DFT results

Q: What does PBEsol+D3(BJ) give for Rb2Al2As2O in C2/m?
A: The electron effective mass is 0.32 electron masses.

Q: What does LDA give for Pb4HgO5 in I4/m?
A: The electron effective mass is 0.32 electron masses.

Q: What does r²SCAN give for Cs2PbO2 in P-1?
A: The electron effective mass is 0.77 electron masses.

Q: What does GGA-PBEsol give for hexagonal lanthanum oxide (+1.2% shear deformation between [0001] and [11̄00]) (remark: doubtful)?
A: The electron effective mass is 1.28 electron masses.

Q: What does OFR2 give for Cs₂O₃S in P3̄m1?
A: The electron effective mass is 1.12 electron masses.

Task: estimate the HSE result for MgSe₈W₅ in F4̄3m.
Answer: electron effective mass 0.48 electron masses

Task: estimate the r2SCAN+D3(BJ) result for thiourea (CH4N2S) in Pnma (at 8 GPa).
Answer: electron effective mass 1.14 electron masses

Q: What does HISS+SOC give for Ga₂N₈Sc₃Y₃ in R3m?
A: The electron effective mass is 0.41 electron masses.

Q: What does SCAN give for H₅InNa₂ in P4/mmm?
A: The electron effective mass is 0.38 electron masses.

Task: estimate the r²SCAN result for CdCsF₅Rb₂ in Immm ((100) plane strained biaxially by -0.75%).
Answer: electron effective mass 0.50 electron masses

Task: estimate the GGA-PBEsol result for K2NiF4-type Ca2GeO4 in I4/mmm (-0.75% biaxial strain in the (100) plane).
Answer: electron effective mass 0.44 electron masses

Q: What does r²SCAN give for Mg₃O₈P₂ in Cmce ((001) plane strained biaxially by -1%)?
A: The electron effective mass is 0.45 electron masses.